DFT results

At the r²SCAN level, a L12 AlTi3(110) slab (terminated by 2 Ti over TiAl) shows an E_vac − EF of 3.3 eV. According to r²SCAN, a PdBa2O3(001) slab (Immm) (terminated by O over Ba) has a γ_surf of 0.5 J m⁻². At the r2SCAN+rVV10 level, CoCa2Si (Fmm2) shows a layer thickness between outermost atomic planes of 3.69 angstrom, a basal spacing of the crystal of 7.61 angstrom and a shortest interlayer contact of 4.17 angstrom. According to r²SCAN, an AuCu3-type Pd3Mg(110) slab (terminated by 2 Pd over MgPd) has an E_vac − EF of 4.5 eV. According to r2SCAN+rVV10, a C10H12FeN6O2PdS4(10-1) slab (P-1) (terminated by N (out of CHN) over half a plane of H, half a plane of C, H, C, H (out of CHN), HS and O and, on the other side, terminated by H over CN (out of CHN), N, 2 H, half a plane of C, 2 C, half a plane of H, H, C, N, CH (out of CHN) and HS) has a mean specific surface energy of 0.27 J m⁻² and a directionally averaged mean tensile surface stress f of 0.0 N/m. According to DD-RSH-CAM, the point defect V_As in Ga5As3Se3 (Pmm2) (remark: further charges may be stable) has a charge-state transition level (3+/+) referenced to the VBM of 0.08 eV, a charge-state transition level (3+/+) under the CBM of 1.61 eV, a charge-state transition level (+/-) referenced to the VBM of 0.73 eV, a charge-state transition level (+/-) under the CBM of 0.96 eV, a charge-state transition level (-/2-) referenced to the VBM of 1.50 eV and a charge-state transition level (-/2-) under the CBM of 0.20 eV. According to HSE06, the point defect V_Se in Pd3Nb2Se8 (Pbam) (Wyck. 4h, x/a = 0.07, y/b = 0.38, z/c = 0.5) has a charge-state transition level (+/0) referenced to the VBM of 0.31 eV and a charge-state transition level (+/0) under the CBM of 0.69 eV. According to r2SCAN+rVV10 with HSE06 band edges, Au vacancy in Sm3Au3Bi4 (I-43d) (in the growth that favours it most) has a formation energy at the VBM for charge state 0 of 0.82 eV and a formation energy at the VBM for charge state -1 of 0.83 eV. According to r2SCAN with HSE06 band edges, the point defect V_S in ErNaS2 (R-3m) (in the growth limit that most favours this defect) (remark: further charges may be stable) has a formation energy at the VBM for charge state +2 of -3.56 eV, a formation energy at the VBM for charge state +1 of -1.64 eV and a formation energy at the VBM for charge state 0 of 1.16 eV. According to r²SCAN, the (110) surface of Mn3As (Cmcm) (ending in Mn over As) has a μ_loc (topmost Mn atoms) of 4.15 μB. At the r2SCAN+U level, a statistically disordered mixed crystal of YCr0.75Mn0.25O3 (Pnma) shows an average Cr–O bond length of 1.99 angstrom and an average Mn–O bond length of 2.01 angstrom. According to r2SCAN+rVV10, a Ba5As3(10-11) slab (P63/mcm) (terminated by Ba over As, from the bulk band edges) has an electron affinity (EA) of 2.6 eV. According to r²SCAN, the (100) surface of TiMoCu (P4/nmm) (ending in half a plane of TiMoCu over TiMoCu) has a γ_surf of 2.9 J m⁻². At the HSE06 level, the Sn_Hf-F_i associate in monoclinic HfO2 (P21/c) (remark: Sn_Hf–F_i(+1) can rearrange into a lower defect; Sn_Hf–F_i(+1) is lower with its parts further apart; Sn_Hf–F_i can rearrange into a lower defect) shows a charge-state transition level (+/0) referenced to the VBM of 0.60 eV and a charge-state transition level (+/0) under the CBM of 5.08 eV. At the r²SCAN level, a dilute Mg solute on Pd's site in Pd4S (P-421c) (remark: with a chemical potential of -0.01 eV for the replaced atom) shows a solution energy relative to the elemental solute of -1.59 eV. According to r²SCAN, a Ti4CN3(01-18) slab (R-3m) (terminated by Ti4CN3 over Ti4CN3) has an E_vac − EF of 3.0 eV. At the r2SCAN with HSE06 band edges level, the point defect Ag_Cu in Al2CuAgSe4 (I-42m) (in the growth limit that most favours this defect) shows a formation energy at the VBM for charge state 0 of 0.17 eV. According to r²SCAN, Sr on Zr's site next to Y on Zr's site in monoclinic ZrO2 (P21/c) (remark: the host may rearrange around Sr_Zr–Y_Zr(0); the host may rearrange around Sr_Zr–Y_Zr(-1)) has a charge-state transition level (0/-) referenced to the VBM of 0.17 eV. According to r2SCAN with HSE06 band edges, Sb on Te's site in BaGeTeO6 (P312) (remark: further charges may be stable) has a zero-phonon line for electron capture in charge state 0 of 3.19 eV, a relaxation energy for electron capture in charge state 0 of 1.64 eV, a mean phonon energy ħω for electron capture at q = 0 of 62 meV, a Huang–Rhys factor S (lower bound, electron capture, q = 0) of 26.6, a classical electron capture barrier ΔEb (initial charge 0) of 0.36 eV and an emission peak energy for radiative electron capture in charge state 0 of 1.54 eV. According to r²SCAN, the N_P-N_P associate in zinc-blende GaP (F-43m) has a charge-state transition level (0/-) referenced to the VBM of 1.74 eV. According to r2SCAN+rVV10, the (102) surface of Ba2GdCl7 (P21/c) (ending in 2 Cl over Cl) has an energy of occupied surface states above the valence band maximum of 0.13 eV and a mean in-plane tensile surface stress of 0.5 N/m. At the r2SCAN+rVV10 level, the (101) surface of As2SeS2 (P21/c) (ending in AsSeS over As2S2, from the bulk band edges) shows an ionisation energy of 5.9 eV. According to DD-RSH-CAM, the point defect Cr_i in rhombohedral TiBaO3 has a zero-phonon line for electron capture in charge state +3 of 3.14 eV, a relaxation energy for electron capture in charge state +3 of 1.02 eV, a mean phonon energy ħω for electron capture at q = +3 of 80 meV, a Huang–Rhys factor S (lower bound, electron capture, q = +3) of 12.9, a classical electron capture barrier ΔEb (initial charge +3) of 1.10 eV and an emission peak energy for radiative electron capture in charge state +3 of 2.12 eV. According to r²SCAN, the (111) surface of SrRh2 (Fd-3m) (ending in half a plane of Rh over Sr) has an E_vac − EF of 2.4 eV.